Simulation summary

* amorphous InGaZnO4 (cooled at 3 K/ps), Zn atom (bonded to 4 O; 2.32 Å from the defect) at interstitial H (charge -1; as a hydroxyl; nearest metals Zn at 2.3 Å, Zn at 2.6 Å, Zn at 2.6 Å, In at 2.7 Å and Zn at 2.9 Å): LAK on r2SCAN geometries (remark: such values missed their lab check; a learned potential made the glass; metals trap two of the electrons, and in HSE06 such forms are almost never as stable as charge +1; includes a lasting rearrangement of the glass) C_Q(⁶⁷Zn) 11.2 MHz
* heavily yttrium-doped InAs (F-43m, 1.1×10²¹ dopant atoms/cm³ on 6.25% of the indium sites), periodic doping, neutral charge state, lattice vectors held at pristine r2SCAN+rVV10 values, SOC off: r2SCAN meta-GGA (remark: not checked against measurements) shift of the valence band maximum on doping, referenced to the host atomic cores -0.131 eV, unfolded spectral weight of the valence band maximum 93 %, VBM weight on Y 4.6 %, doping-induced conduction band edge shift (aligned at the host cores) 0.208 eV, retained spectral weight at the conduction band minimum (CBM) 88 %, CBM weight on Y 1.3 %